Calculated properties

With SevenNet-l3i5 (machine-learned potential), we obtain for Al<sub>3</sub>Ga<sub>3</sub>Ni<sub>2</sub>Pt<sub>2</sub> [Pm] (-1.5% biaxial strain parallel to (001)) an atomic volume of 15 Å^3/atom.

Calculations on an atomically thin sheet of BiSbTe<sub>3</sub> with GGA-PBEsol yield a calculated energy gap of 0.8 eV.

Calculations on SnPb<sub>2</sub>Se<sub>3</sub> [Immm] with LDA yield an atomic volume of 28 Å^3/atom.

Calculations on Sn<sub>2</sub>CdO<sub>3</sub> [C2/m] (+2.4% strain along the [010] axis, no transverse cell relaxation) with GGA-PBEsol yield a directionally averaged hole effective mass (harmonic mean) of 1.532 m_e.

Calculations on SnCu<sub>2</sub>Co [P-6m2] with LDA (remark: not the ground state) yield an atomic volume of 15 Å^3/atom.

Calculations on copper monotelluride (CuTe) [F-43m] with GGA-PBE yield a C44 of 11.86 GPa, a Hill-averaged Poisson ratio of 0.436, a longitudinal sound velocity v<sub>l</sub> (polycrystalline) of 3.246 km s⁻¹, a speed of sound (shear waves, polycrystal) of 1.093 km s⁻¹ and a Debye temperature from elastic constants of 125.6 K.

Calculations on Zr<sub>3</sub>GeO<sub>8</sub> [Immm] (+2% axial strain in the [010] direction) with PBE0@PBE yield a calculated min. direct gap of 4.580 eV.

With GGA-PBEsol, we obtain for MoSi4C5 [P3m1] (+1.6% uniaxial strain along [11-20]) a lattice parameter a of 3.095 angstrom, a unit cell dimension c of 13.07 angstrom, a ρ<sub>calc</sub> of 4.069 g/cc, a mean NN distance of 1.901 angstrom, a minimum distance from C to its nearest neighbors of 1.886 angstrom and a d<sub>max</sub> from C to its first coordination shell of 2.089 angstrom.

Calculations on ZnHgSTe [R3m] with Stillinger-Weber (force field) yield an atomic volume of 26 Å^3/atom.

Calculations on Al<sub>3</sub>GaO<sub>6</sub> [Cm] with PET-MAD-S 1.6+D3(BJ) (machine-learned potential) yield an atomic volume of 10 Å^3/atom.

Calculations on Hf<sub>2</sub>SrBaO<sub>6</sub> [P4/mmm] (-2% axial strain in the [001] direction) with GGA-PBEsol yield an average lateral strain of 0.372 %.

With GGA-PBEsol, we obtain for ReMo<sub>3</sub>S<sub>8</sub> [P-6m2] (pressure: 0.5 GPa) a calculated energy gap of 0.0 eV.

With GFN1-xTB (tight binding), we obtain for WNbS<sub>3</sub>Se [P3m1] (remark: doubtful: it relaxed to a cell whose proportions differ from the given one's by over 8%; without LO-TO splitting) a highest phonon wavenumber at q = 0 (without LO–TO splitting) of 407 1/cm.

With MACE-MPA-0 (machine-learned potential), we obtain for CuAl [P4/mmm] ((001) plane strained biaxially by +2.25%, remaining dimensions unchanged) a strain energy of 10.06 meV atom⁻¹ and an average in-plane stress (tensile positive) of 5.004 GPa.

Calculations on Zn<sub>2</sub>Mg<sub>2</sub>S<sub>3</sub>Se [Amm2] (-2% biaxial strain parallel to (100)) with HSE06@PBE yield a calculated energy gap of 3.2 eV.

In experiments on Si (phase not stated), the density is 2.33 g/cm³ (77 K). With GGA-PBE, we obtain for type-VIII clathrate silicon a lattice parameter a of 10.10 angstrom, a ρ<sub>calc</sub> of 2.082 g/cc, a mean NN distance of 2.357 angstrom and a minimum Si–neighbor distance d<sub>min</sub> of 2.351 angstrom.

With HSE06@PBE, we obtain for Zn<sub>5</sub>Mg<sub>3</sub>S<sub>7</sub>Se [P3m1] (+2% biaxial strain parallel to (11-20)) a calculated energy gap of 2.6 eV.

Calculations on Al<sub>9</sub>Co<sub>2</sub>Eu [P6/mmm] (+4.5% axial strain in the [1-100] direction) with r²SCAN yield a mean density of states in a window of roughly ±0.4 eV centred on E<sub>F</sub> of 0.486 states/eV per atom, a spin polarization P close to the Fermi level of 58.65 % and a largest local magnetic moment (spin contribution) of 6.571 μ_B.

With GGA-PBE, we obtain for CdSr<sub>3</sub>F<sub>8</sub> [Pm-3m] a lowest zone-centre optic mode frequency (negative when imaginary) of -70.87 1/cm, an average ε<sub>∞</sub> of 2.357, a directionally averaged long-wavelength refractive index of 1.535 and a n<sub>e</sub> − n<sub>o</sub> of 0.000.

Calculations on AlIn<sub>2</sub>Sb<sub>3</sub> [P3m1] with GGA-PBE yield a lattice parameter a of 4.596 angstrom, a unit cell dimension c of 22.54 angstrom, a ρ<sub>calc</sub> of 5.010 g/cc and a mean NN distance of 2.788 angstrom.

Calculations on Ru7Rh2Pt5 [P3m1] (+1.6% biaxial strain in the (10-10) plane) with GGA-PBEsol yield a unit cell dimension c of 31.23 angstrom, a ρ<sub>calc</sub> of 15.69 g/cc, a mean NN distance of 2.632 angstrom, a minimum distance from Pt to its nearest neighbors of 2.700 angstrom, a d<sub>max</sub> from Pt to its first coordination shell of 2.921 angstrom and an ε<sub>zz</sub> (z normal to the (10-10) plane) of -1.207 %.

Calculations on Al<sub>3</sub>Cu<sub>2</sub>Pt [Fmm2] with LDA yield a mean density of states in a window of roughly ±0.2 eV centred on E<sub>F</sub> of 0.355 states/eV per atom.

Calculations on hafnium ditelluride (HfTe<sub>2</sub>) [P-3m1] with PBE+D3(BJ) yield an atomic volume of 29 Å^3/atom.

Calculations on Ga<sub>5</sub>In<sub>2</sub>As<sub>7</sub> [Cm] (ordered, space group Cm, 38% unlike pairs) with HSE06 (remark: doubtful: it includes the strain energy of another functional's geometry) yield an energy per atom referenced to the Cm-ordered phase with 48% unlike pairs of 3.139 meV atom⁻¹.